First-principles data

At the r2SCAN with HSE06 band edges level, Y on Ba's site in BaMo3O10 in P21/c (in the growth that favours it most) (remark: further charges may be stable) shows a formation energy at the VBM for charge state +1 of -1.37 eV and a formation energy at the VBM for charge state 0 of 1.80 eV.
According to r²SCAN, tetragonal AuCu<sub>2</sub>PS<sub>4</sub> in I-42m has an Au-site V<sub>zz</sub> of 20.3 ×10²¹ V/m² and an EFG asymmetry parameter η at the Au site of 0.00.
At the r²SCAN level, orthorhombic IrRhNi<sub>2</sub> in Pmm2 shows an EFG asymmetry parameter η at the Rh site of 0.58, an Ir-site V<sub>zz</sub> of 6.03 ×10²¹ V/m², an EFG asymmetry parameter η at the Ir site of 0.66, an abs(C<sub>Q</sub>) for Ir of 119 MHz and a maximum iridium nuclear quadrupole resonance (NQR) frequency of 63.7 MHz.
According to r²SCAN, non-crystalline Co<sub>60</sub>Y<sub>22</sub>Fe<sub>18</sub> (remark: a learned potential made the glass; the density missed its lab check) has a mean coordination by solid-angle shells of 12.165 and a mean bond length by solid-angle shells of 2.761 Å.
According to HSE06, the Si<sub>Zr</sub>-Cl<sub>O</sub> complex in m-zirconia (remark: Cl_O–Si_Zr(+5) can rearrange into a lower defect; Cl_O–Si_Zr(+5) may not be converged; the host may rearrange around Cl_O–Si_Zr(+3); the host may rearrange around Cl_O–Si_Zr(+5)) has a (5+/3+) level relative to the valence band maximum of 0.28 eV.
According to r2SCAN with spin–orbit coupling, monoclinic Pt<sub>6</sub>FeW in C2/m has an orbital moment μ<sub>L</sub> of W with magnetisation parallel to [3 0 −1] of 0.024 μ_B, an orbital moment μ<sub>L</sub> of Fe with magnetisation parallel to [3 0 −1] of 0.110 μ_B, a m<sub>orb</sub>(W) for M ∥ b of 0.017 μ_B and a m<sub>orb</sub>(Fe) for M ∥ b of 0.086 μ_B.
At the HSE06 level, hexagonal V<sub>2</sub>Sr<sub>3</sub>O<sub>3</sub>S<sub>4</sub> in P6<sub>3</sub> shows a calculated bandgap energy of 2.04 eV.
At the r²SCAN level, tetragonal Bi<sub>2</sub>Pd<sub>2</sub>HfMg in I-42d shows an abs(C<sub>Q</sub>) for Hf of 133 MHz and a maximum hafnium nuclear quadrupole resonance (NQR) frequency of 28.5 MHz.